First-principles data

According to r2SCAN, the (310) surface of CaAl2ON2 (Cmc21) has a surface energy of 1.64 J/m2.

According to r2SCAN, monoclinic Co4Sc3GaCr4O16 (10-1) (P2, monoclinic) (remark: may be polar) has a surface energy of 1.60 J/m2.